First-principles data

GGA-PBEsol predicts that MnAuO3(100) in P21/m (13.3 Å slab) (remark: not the ground state) has a surface energy of 0.9 J/m2.
DFT-LDA predicts that TiMnRh2(110) in P4/mmm (8.7 Å slab) has a net moment of 1.1 μB/atom.
r2SCAN meta-GGA gives WPd3 in Pmmn a calculated band gap of 0.0 eV.
HSE06 hybrid DFT gives a neutral C vacancy (VC) (site 1 of 3) in ordered Hf0.25Ti0.75MoC2 in P2/m (32 atoms per supercell, pure elements as reference) (remark: doubtful: it includes the strain energy of another functional's geometry) a defect formation energy of -0.5 eV.